According to r2SCAN+U, tetragonal F11 Ni2 Rb7 [I4/mmm, tetragonal] has a volume of 18.3 Å³/atom. At the r2SCAN+rVV10 level, trigonal O3 P1 Tl1 [P-31c, trigonal] shows a volume of 14.5 Å³/atom.